We ran r2SCAN+rVV10 with HSE06 band edges on an orthorhombic Si2N2O(110)/cubic perovskite SrMnO3(111) heterostructure and found that its band offset VBM(film) − VBM(substrate) is 0.27 eV and its band offset CBM(film) − CBM(substrate) is 4.97 eV.

We ran r2SCAN with hybrid band edges on Ta0.6Hf0.4O2.3 on 4H-SiC (remark: a learned potential made the glass; this method failed a lab check: barrier for electrons) and found that its conduction-edge offset (barrier for electrons) is 0.347 eV.

When the AlGaSb (Al fraction 0.875)/In0.1875Al0.0625Ga0.75Sb heterojunction, pseudomorphic on Al0.1875Ga0.8125Sb(110) is calculated with HSE06 + spin-orbit coupling, the band offset CBM(second layer) − CBM(first layer) is -0.459 eV, the band offset VBM(first layer) − VBM(second layer) is -0.416 eV, the calculated bandgap of the first layer is 1.401 eV and the calculated bandgap of the second layer is 0.526 eV.

When an orthorhombic InI(010)/rhombohedral ScAlCO(01-12) heterostructure is calculated with r2SCAN+rVV10 with HSE06 band edges, the band offset VBM(film) − VBM(substrate) is -1.15 eV and the band offset CBM(film) − CBM(substrate) is -0.90 eV.

We ran r2SCAN+rVV10 on Pnma YF3(010) on Fm-3m SrS(100) and found that its interfacial work of separation is 0.49 J m⁻², its shortest interatomic distance across the interface is 2.50 angstrom and its interface dipole is 0.12 eV.

When a film of tetragonal Pt3Ge(101) on orthorhombic Ca3VN3(010) is calculated with r2SCAN+rVV10 (remark: this method failed a lab check: work of separation), the interfacial work of separation is 1.95 J m⁻².

We ran r2SCAN+rVV10 with HSE06 band edges on the Ti(0001)–monolayer GaSe interface (remark: the sheet didn't stay whole; this method failed a lab check: a barrier's change between two contacts, against spectra) and found that its n-type Schottky barrier height is 1.585 eV and its p-type Schottky barrier height is 1.403 eV.

We ran r2SCAN+rVV10 with HSE06 band edges on a fcc Cu(111) contact to tetragonal TbPO4(100) (remark: this method failed a lab check: a barrier's change between two metals on one substrate; 4f levels left out) and found that its n-type Schottky barrier height is 3.48 eV and its p-type Schottky barrier height is 4.43 eV.

When the BaO(001) (rock salt type)–Bi(0001) interface is calculated with r2SCAN+rVV10, the interfacial spacing d is 2.79 angstrom.

When Fm-3m PbSe(111) on R-3m NaHoS2(0001) is calculated with r2SCAN+rVV10 with HSE06 band edges (remark: 4f levels left out), the band offset VBM(film) − VBM(substrate) is 1.41 eV.

We ran r2SCAN+rVV10 on a cubic GaN(110)/cubic GaAs(110) heterostructure (remark: this method missed its lab check) and found that its band offset VBM(film) − VBM(substrate) is -1.35 eV and its band offset CBM(film) − CBM(substrate) is -0.11 eV. Measurements on the interface of GaAs with GaN (cubic) find a conduction band offset of 0.9 eV (GaN's edge is the higher, film, approximate, from thermionic fit to SIS diode data, temperature-dependent I-V). Measurements on the interface of GaN with GaAs (cubic) find a valence band offset of 1.84 eV (in size).

When a film of B2 SmRh(100) on orthorhombic TiP2S6(110) is calculated with r2SCAN+rVV10 (remark: this method failed a lab check: work of separation), the interfacial work of separation is 2.88 J m⁻².

When HfW2 on CdS(10-10) is calculated with r2SCAN, the areal energy density of the interface is 0.53 J m⁻².

When a cubic LaS(100) contact to orthorhombic Sr2SnS4(100) is calculated with r2SCAN+rVV10 with HSE06 band edges (remark: this method failed a lab check: a barrier's change between two metals on one substrate), the n-type Schottky barrier height is 0.38 eV and the p-type Schottky barrier height is 3.21 eV.

We ran r2SCAN+rVV10 on P4/mmm MnPd(001) on Pm-3m SrMg(100) and found that its interfacial work of separation is 3.07 J m⁻², its shortest interatomic distance across the interface is 2.60 angstrom and its work function difference (film minus the substrate) is 1.28 eV.

We ran r2SCAN+rVV10 on P4/nmm LaOCl(001) on I41/amd Mo2N(001) (remark: carriers leaked into the film; this method missed its lab check) and found that its high-frequency relative permittivity ε∞ of the film normal to the interface is 3.95.